a Ga₃Sr₂(010) slab [Cmcm] was studied in r²SCAN+rVV10, where its work function equals 2.63 eV.
Within DFT-r2SCAN, Si₂Sr [P6/mmm] is found to have a ρ_calc of 3.50 g/cm^3, an energy relative to the most stable decomposition products of 65 meV/atom, an E_coh of 4.07 eV per atom and a N(E_F) of 0.58 per eV per atom. When Si2Sr (phase not stated) is measured, the density is 3.35 g/cm³ (cubic).
Within DFT-r2SCAN, the (112) surface of Nb5Si3 [I4/mcm] is found to have a surface energy of 2.40 J m⁻².
Within r²SCAN, from the optical spectrum, Cu₂MnTe₃ [P2₁/m] is found to have a Drude plasma energy ħω_p of 2.73 eV.
F₃IO [P2₁2₁2₁] was studied in r²SCAN+D4, where its maximum phonon frequency ω_max at the Gamma point (no NAC) equals 835 cm-1 and its area fraction of the strongest peak in the Raman spectrum equals 19 %.
Within DFT-r2SCAN, Ni₆PSi [P2₁/m] (treated as non-magnetic) is found to have a formation enthalpy of -0.36 eV per atom.
Within r²SCAN+rVV10, S₄SiSr₂ [P2₁/m] is found to have a G of 21 GPa and a Young modulus of 54 GPa.
Within r²SCAN, of the electrons alone, at long wavelengths, cubic BaO₃Sn [Pm3̄m] is found to have a n_max − n_min of 0.000 and an index of refraction (n) of 2.085. When it is measured, the refractive index is 1.94 (cubic perovskite, single crystal, at 1000 nm).
Al2SiTe [I-42d] was studied in HSEsol, where its computed electronic band gap equals 1.49 eV.
BrScSe [Pmmn] was studied in a photodiode's simulation (drift-diffusion, with HSE06's gap and AMSET on r²SCAN's bands), where its photodetector bandwidth equals 1.73 GHz, its bandwidth-efficiency product (BEP) equals 1.73 GHz, its J_sat equals 108.9 A/cm² and its quantum efficiency η at λ = 355 nm equals 100 %.
Within strained cells' levels (r²SCAN, without spin-orbit coupling), ordered InAs₀.₅P₀.₅ [P4̄m2] is found to have a hole deformation potential of 2.3 eV.
Within DFT-r2SCAN, Mg₂N₈Si₅ [Cc] is found to have a ρ_calc of 2.97 g/cm^3, an energy relative to the most stable decomposition products of 56 meV/atom and an E_coh of 5.61 eV per atom.
Ti2ZnB2 [Cmmm] was studied in anisotropic Eliashberg theory in r²SCAN, where its anisotropic Eliashberg T_c (r2SCAN) equals 0.0 K.
O₈SnSr₆ [Fm3̄m] was studied in DFT-r2SCAN, where its ρ_calc equals 4.93 g/cm^3, its energy relative to the most stable decomposition products equals 31 meV/atom and its E_coh equals 5.24 eV per atom.
Within at 0 K, r²SCAN+rVV10, FNa₅Nd₄O₁₆Si₄ [I4̄] is found to have a largest clamped electro-optic coefficient of 0.30 pm/V, a clamped Pockels figure of merit n³r maximised over direction of 1.54 pm/V and a n³r^S/ε in the optimum orientation (ε ∥ applied field) of 0.12 pm/V.
ordered Cs₀.₅Na₀.₅AgTe [P3̄m1] was studied in r²SCAN+rVV10, where its ρ_calc equals 5.73 g/cm^3, its energy relative to the most stable decomposition products equals 6 meV/atom and its E_coh equals 2.91 eV per atom.
wurtzite SZn [P6₃mc] was studied in r²SCAN+rVV10, where its formation enthalpy equals -0.97 eV per atom. In experiments on SZn (F-43m), the formation enthalpy is -1.0674 eV/atom (298 K, more stable of two crystalline forms).
wurtzite MgSe [P6₃mc] was studied in DFT-r2SCAN, where its computed electronic band gap equals 3.35 eV. When MgSe (zinc blende, F-43m) is measured, the band gap is 4.05 eV (300 K).
The (51-1) surface of Fe8Ga2Ge [C2/m] was studied in DFT-r2SCAN, where its surface energy equals 1.79 J m⁻².
Ge₂MnO₆ [P4₂/mnm] was studied in r²SCAN+U, where its mean atomic volume equals 9.3 Å³/atom.
Within DFT-r2SCAN, Ru8Rh [I4/mmm] is found to have a compression modulus of 329 GPa.
Within Boltzmann equation in PET-MAD, on a structure that the potential relaxed and DFT didn't, with P's mass set to 74.9, AcP [Fm3̄m] (temperature: 300, mass of: P, mass: 74.9) is found to have an average κ_L at 300 K (MLIP, BTE, one element's mass modified) of 27.69 W/(m·K), a largest eigenvalue of the κ_l tensor at 300 K (Peierls–Boltzmann equation, machine-learned force field, mass of one species rescaled) of 27.69 W/(m·K), a phonon thermal conductivity κ_ph in the lowest-κ direction at 300 K, from the Boltzmann equation with an ML potential and a modified mass for one element of 27.69 W/(m·K), a MLIP-BTE phonon thermal conductivity anisotropy factor (highest/lowest direction) at 300 K with one element's atomic mass modified of 1.00, an average isotopically pure lattice thermal conductivity at 300 K (BTE, machine-learning potential, atomic mass of one element changed) of 27.69 W/(m·K) and a mean relative phonon linewidth at 300 K (BTE, machine-learning potential, one element's mass changed) of 0.40 %.
NaSbSn₃Te₅ [R3m] (temperature: 300) was studied in Boltzmann equation in PET-MAD, on a structure that the potential relaxed and DFT didn't, where its wave-like tunneling fraction of κ_L at 300 K from the Boltzmann transport equation with a machine learning potential equals 33.20 %, its four-phonon scattering rate normalized to the total rate for heat-carrying phonons at 300 K (BTE with MLP force constants) equals 12.3 %, its Λ at κ_cum/κ_L = 0.5 (MLP-based phonon BTE, 300 K) equals 8.0 nm, its 300 K lattice thermal conductivity (LTC) along a from the Peierls–Boltzmann equation using a machine-learned potential equals 0.93 W/(m·K), its lattice contribution to the thermal conductivity along b at 300 K (Boltzmann transport, ML interatomic potential) equals 0.93 W/(m·K) and its lattice thermal conductivity along the c axis at 300 K (BTE, MLIP) equals 0.51 W/(m·K).
CuInS₅Zn₃ [P1] was studied in r²SCANh, where its optical dielectric constant equals 5.75, its lowest optical phonon frequency at Γ equals 63 cm-1 and its highest phonon frequency at Γ with the non-analytical term correction equals 357 cm-1.
Within DFT-r2SCAN, Al₄O₁₁Sc₄ [P1] is found to have a lattice thermal conductivity along the most conductive direction at 300 K (BTE, r2SCAN) of 10.24 W/(m·K).
CaMg4Ir [Pmma] was studied in r²SCAN, for the best-conducting or the mean polarisation, where its energy of the first plasmon for the polarisation of highest conductivity or averaged over polarisations equals 10.24 eV.
Bi₂Pt₃Se₂ [I2₁3] was studied in DFT-PBEsol, where its ρ_calc equals 12.47 g/cm^3, its energy relative to the most stable decomposition products equals 33 meV/atom and its N(E_F) equals 0.23 per eV per atom.
an OPd₂Zr₄(311) slab [Fd3̄m] was studied in DFT-PBEsol, where its surface energy equals 1.92 J m⁻².
Within DFT-r2SCAN, GaN₅Sr₆ [P6₃/mcm] is found to have a net magnetization of 0.00 μB/atom.
Br₂Ga [Pnna] was studied in DFT-HSE06, where its mean atomic volume equals 36.9 Å³/atom.
Within r²SCAN+rVV10, InS₃Sc [I4₁/amd] is found to have a static k value of 12.8.
AlSe [P63/mmc] was studied in DFT-r2SCAN, where its mean atomic volume equals 26.0 Å³/atom.